First-principles data

## monoclinic selenium monoxide (SeO) (space group C2, #5)
r2SCAN+rVV10 results
crystallographic density D_x: 4.36 g/cm3
energy relative to the most stable decomposition products: 168 meV per atom
cohesive energy E_c: 3.17 eV atom⁻¹

## rhombohedral Tl2Sb2S (space group R-3m, #166)
r2SCAN+rVV10 results
crystallographic density D_x: 7.43 g/cm3
energy relative to the most stable decomposition products: 25 meV per atom
cohesive energy E_c: 2.90 eV atom⁻¹
total DOS at the Fermi energy: 0.11 per eV per atom

## monoclinic MnPdGe2 (space group P2/m, #10)
r2SCAN meta-GGA results
crystallographic density D_x: 7.81 g/cm3
energy relative to the most stable decomposition products: 115 meV per atom
cohesive energy E_c: 3.96 eV atom⁻¹
total DOS at the Fermi energy: 0.36 per eV per atom

## trigonal Hg4PoTe3 (space group P3_121, #152)
r2SCAN+rVV10 results
crystallographic density D_x: 9.21 g/cm3
energy relative to the most stable decomposition products: 9 meV per atom
cohesive energy E_c: 1.74 eV atom⁻¹

## rhombohedral MgCdTeSe (space group R3m, #160)
r2SCAN+rVV10 results
crystallographic density D_x: 4.69 g/cm3
energy relative to the most stable decomposition products: 72 meV per atom
cohesive energy E_c: 3.01 eV atom⁻¹

## tetragonal Ba5CAs2 (space group I4_1/a, #88)
r2SCAN meta-GGA results
crystallographic density D_x: 3.74 g/cm3
energy relative to the most stable decomposition products: 24 meV per atom
cohesive energy E_c: 3.79 eV atom⁻¹
total DOS at the Fermi energy: 0.27 per eV per atom

## tetragonal AgBe2InTe4 (space group I-4, #82)
r2SCAN+rVV10 results
crystallographic density D_x: 5.72 g/cm3
energy relative to the most stable decomposition products: 22 meV per atom
cohesive energy E_c: 3.32 eV atom⁻¹

## monoclinic NiRh2Sb3 (space group P2_1/m, #11), spin polarization neglected
r2SCAN+rVV10 results
crystallographic density D_x: 9.51 g/cm3
cohesive energy E_c: 4.59 eV atom⁻¹
total DOS at the Fermi energy: 0.524 per eV per atom

## tetragonal Ni3Pd4Ag (space group P4/mmm, #123)
r2SCAN meta-GGA results
crystallographic density D_x: 10.76 g/cm3
energy relative to the most stable decomposition products: 46 meV per atom
cohesive energy E_c: 4.14 eV atom⁻¹
total DOS at the Fermi energy: 1.06 per eV per atom

## tetragonal Cu2AgP2 (space group I4/mmm, #139)
r2SCAN+rVV10 results
crystallographic density D_x: 6.72 g/cm3
energy relative to the most stable decomposition products: 160 meV per atom
cohesive energy E_c: 3.66 eV atom⁻¹
total DOS at the Fermi energy: 0.26 per eV per atom

## Ta5Ge (space group P-3)
r2SCAN meta-GGA results
crystallographic density D_x: 15.49 g/cm3
energy relative to the most stable decomposition products: 55 meV per atom
cohesive energy E_c: 7.44 eV atom⁻¹
total DOS at the Fermi energy: 0.78 per eV per atom

## rhombohedral Bi2Fe4O9 (space group R-3c, #167)
r2SCAN meta-GGA results
crystallographic density D_x: 7.13 g/cm3
cohesive energy E_c: 4.75 eV atom⁻¹
lab value: Bi2Fe4O9 (orthorhombic, Pbam): density 6.51 g/cm³ (ceramic)

## tetragonal Mn3InAl5 (space group P4/nmm, #129)
r2SCAN meta-GGA results
crystallographic density D_x: 4.95 g/cm3
energy relative to the most stable decomposition products: 26 meV per atom
cohesive energy E_c: 3.56 eV atom⁻¹
total DOS at the Fermi energy: 0.43 per eV per atom

## Zr2GeN4 (space group P212121)
r2SCAN meta-GGA results
crystallographic density D_x: 5.77 g/cm3
cohesive energy E_c: 6.13 eV atom⁻¹

## orthorhombic AlGe4 (space group Pmm2, #25)
r2SCAN meta-GGA results
crystallographic density D_x: 4.68 g/cm3
energy relative to the most stable decomposition products: 60 meV per atom
cohesive energy E_c: 3.76 eV atom⁻¹
total DOS at the Fermi energy: 0.17 per eV per atom

## orthorhombic TaSn (space group Pmma, #51)
r2SCAN meta-GGA results
crystallographic density D_x: 9.41 g/cm3
energy relative to the most stable decomposition products: 92 meV per atom
cohesive energy E_c: 5.57 eV atom⁻¹
total DOS at the Fermi energy: 0.69 per eV per atom

## tetragonal Mn7Os2Ir2Ga (space group I-4m2, #119)
SCAN results
crystallographic density D_x: 12.72 g/cm3
total DOS at the Fermi energy: 0.55 per eV per atom

## triclinic CuSeS3 (space group P-1, #2)
r2SCAN+rVV10 results
crystallographic density D_x: 3.74 g/cm3
energy relative to the most stable decomposition products: 25 meV per atom
cohesive energy E_c: 3.32 eV atom⁻¹
total DOS at the Fermi energy: 0.26 per eV per atom

## monoclinic Si4CN4 (space group P2_1, #4), spin polarization neglected
r2SCAN meta-GGA results
crystallographic density D_x: 3.14 g/cm3
cohesive energy E_c: 6.05 eV atom⁻¹

## Ac4Fe4NiGe7 (space group Cm)
r2SCAN meta-GGA results
crystallographic density D_x: 8.25 g/cm3
energy relative to the most stable decomposition products: 71 meV per atom
cohesive energy E_c: 4.54 eV atom⁻¹
total DOS at the Fermi energy: 0.43 per eV per atom

## tetragonal CaMo4Au2 (space group P4mm, #99)
r2SCAN meta-GGA results
crystallographic density D_x: 10.20 g/cm3
energy relative to the most stable decomposition products: 314 meV per atom
cohesive energy E_c: 4.51 eV atom⁻¹
total DOS at the Fermi energy: 0.79 per eV per atom

## TiTc2O6 (space group Pbcn)
r2SCAN+U results
crystallographic density D_x: 5.85 g/cm3
energy relative to the most stable decomposition products: 29 meV per atom

## monoclinic Ba3O2(O2) (space group C2/m, #12)
r2SCAN meta-GGA results
crystallographic density D_x: 5.79 g/cm3
energy relative to the most stable decomposition products: 14 meV per atom
cohesive energy E_c: 4.95 eV atom⁻¹